{"formula": "low-density amorphous structure of InGaZnO4 at 5.53 grams per cubic centimetre", "case": "O atom (bonded to 1 In and 2 Ga; 3.80 Å from the defect) at interstitial H (charge -1; as H on metal; nearest metals Zn at 1.8 Å, In at 1.9 Å, Ga at 2.6 Å, Zn at 2.7 Å and Ga at 3.4 Å)", "xc": "r²SCAN", "remark": "such values missed their lab check; a learned potential made the glass; usually not the lowest form at this charge", "¹⁷O quadrupolar coupling constant C_Q [MHz]": 4.75, "asymmetry parameter of the nuclear quadrupole interaction": 0.31}